DFT results

Sc₂ZrAl₃ (Imma) / r²SCAN / logarithmic derivative of the magnetic moment with respect to volume 1.33 / B 89.8 GPa
V₁₃Ga₃ (Amm2) / r²SCAN / logarithmic derivative of the magnetic moment with respect to volume 3.74 / B 144 GPa